First-principles data

Crystal	Space group	Case	Theory	Remark	Result
cubic TaRuCoZn	F-43m	-	r2SCAN+rVV10	-	mean density of states in a window of roughly ±0.4 eV centred on EF 0.217 states/eV per atom
tetragonal YPd5Al	P4/mmm	Ag atom occupying a Pd lattice site (12-fold site), 1 in 20	HSE12s	-	mean density of states in a window of roughly ±0.4 eV centred on EF 0.212 states/eV per atom
tetragonal AgAu2InSb2	P-4m2	Pb atom occupying an Ag lattice site, 1 in 4	r2SCAN	-	mean density of states in a window of roughly ±0.4 eV centred on EF 0.344 states/eV per atom
tetragonal W2B	I4/mcm	Ga atom occupying a W lattice site, 1 in 16	r2SCAN	-	mean density of states in a window of roughly ±0.4 eV centred on EF 0.456 states/eV per atom
cubic Ca4Ir	Pm-3m	Co atom occupying an Ir lattice site, 1 in 8	r2SCAN+rVV10	-	mean density of states in a window of roughly ±0.4 eV centred on EF 0.630 states/eV per atom
hexagonal TiNbGaC	P63mc	Al atom occupying a Ga lattice site, 12.5% Al	HSE06	-	mean density of states in a window of roughly ±0.4 eV centred on EF 0.244 states/eV per atom
orthorhombic MoPt2	Cmcm	-	v2-sregTM	-	mean density of states in a window of roughly ±0.4 eV centred on EF 0.583 states/eV per atom
cubic VMnCoSi	F-43m	Ti atom occupying a vanadium lattice site, 1 in 8	r2SCAN	doubtful	mean density of states in a window of roughly ±0.4 eV centred on EF 0.471 states/eV per atom; spin polarization near the Fermi level 93.12 %; net spin magnetic moment per cell 7.001 μ_B; highest spin moment of any atom 1.111 μ_B
TiMoSiGe	Pmm2	As substituting for Ge, 1 in 8	r2SCAN	-	mean density of states in a window of roughly ±0.4 eV centred on EF 0.589 states/eV per atom
rhombohedral Fe4GaGe3	R3	-	r2SCAN	-	mean density of states in a window of roughly ±0.4 eV centred on EF 0.562 states/eV per atom; spin polarization near the Fermi level -37.29 %; highest spin moment of any atom 2.228 μ_B
gersdorffite (NiAsS)	P213	-	HISS	-	mean density of states in a window of roughly ±0.4 eV centred on EF 0.383 states/eV per atom
triclinic Ga6N2PAs3	P1	-	PBEsol	-	mean density of states in a window of roughly ±0.4 eV centred on EF 0.079 states/eV per atom